Simulation summary

With r2SCAN, we obtain for a Ga atom (neighbours O at 1.83, 1.83 and 1.86 Å; H at 1.64 Å; nearest metal Zn at 3.09 Å; 1.64 Å from the defect) at an O vacancy holding two H (charge +2; as one H on metal and a hydroxyl; the missing O was bonded to 1 Ga and 2 Zn; nearest metals Ga at 2.1 Å, Zn at 2.2 Å, Zn at 2.5 Å, Zn at 3.3 Å and Ga at 3.9 Å) in amorphous InGaZnO4 of low density (5.53 g/cm³) (remark: not checked against measurements; a learned potential made the glass; without the cell's charged background, about 0.2 eV higher per unit of positive charge; with the core hole its sign may differ) an initial-state Ga 1s binding-energy shift (relative to its element's mean in the defect-free film) of 0.12 eV and an initial-state Ga 1s binding-energy shift (relative to the same atom without the defect) of 0.79 eV.